Computed values

crystal	symmetry	system	theory	remark	result
intermetallic RhAg2Zn5	I4/mmm, no. 139	(1 0 0) surface plane, 7.8 Å slab	LDA	-	E_vac − EF 4.33 eV
Pd3Pt3Ge2Si	P3, no. 143	neutral Vac_Ge (3-fold site), 27-atom cell, chemical potentials of the pure elements	OFR2	doubtful: it includes the strain energy of another functional's geometry	formation enthalpy 2.53 eV
K5H3F2	C2/m, no. 12	(0 1 0) surface plane, 3.8 Å slab	PBEsol	-	electron affinity 0.76 eV
magnesium cadmium zinc sulfide MgCd3Zn2S6	P31m, no. 157	(10-10) surface plane, 6.0 Å slab	vdW-DF-cx	-	electron affinity 3.67 eV
intermetallic Zr2Pt2GaBi	I-42d, no. 122	(1 1 0) surface plane, 8.9 Å slab	HSE06	-	theoretical Eg (direct) 0.230 eV
vanadium tungsten silicide VW2Si6	I4/mmm, no. 139	(1 1 0) surface plane, 4.5 Å slab	HSE06	-	theoretical energy gap 0.00 eV
Ga2Al3Sb5	I-4m2	-	HISS	-	theoretical Eg (direct) 1.694 eV
indium gallium selenide In5GaSe6	Cm, no. 8	-	HSE06+D3	-	average distance d_avg from In to the 4 nearest atoms 2.665 Å
zirconium palladium germanide Zr2PdGe2	C2/m, no. 12	Si_Ge (next to 1 Ge, 3 Pd and 5 Zr), substitution level 1/12	PBEsol	-	substitution energy E_sub -0.45 eV
BaNb2O6	Pbam	(100) surface, 12.1 Å film	PBEsol	-	E_surf 0.71 J/m²
intermetallic ScPdAu4	C2/m, no. 12	(0 1 0) surface plane, 4.3 Å slab	HSE12s	doubtful: it includes the strain energy of another functional's geometry	E_surf 1.14 J/m²
intermetallic Ta5Mo2	C2/m, no. 12	-	EAM (force field)	-	atomic volume 17.3 A^3/atom